DFT results

compound & system & functional & Nb-C distance (breaking bond) [Å] & Nb-C Mayer bond order (breaking bond) & H-O distance (breaking bond) [Å] & H-O Mayer bond order (breaking bond) & Nb-O distance (forming bond) [Å] & Nb-O Mayer bond order (forming bond) \\
\hline
the transition state of the gas-phase protolysis NbH3Cp2 + CH3OH → NbH3(CH3O)Cp + CpH & singlet path & ωB97X-D3(BJ) & 2.73 & 0.54 & 1.29 & 0.34 & 2.02 & 0.58 \\